DFT results

Crystal & Space group & Theory & Formation enthalpy [eV atom⁻¹] \\
\hline
ScZrN & P-6m2 & RPA@r2SCAN & -1.30 \\
Ca2AlSbO6 & C2/m & SevenNet-0+D3(BJ) (machine-learned potential) & -2.69 \\